AuMg$_3$Pd$_2$Sc$_3$, (10$\bar{1}$0)-oriented slab, slab thickness of about 12 Å, surface indexed in the ordered cell by optB86b-vdW -> vacuum work function 3.66 eV
(100)-oriented NbNiSi$_2$Zr surface (C2/m), slab thickness = 8.7 Å by DFT-PBEsol -> vacuum work function 3.92 eV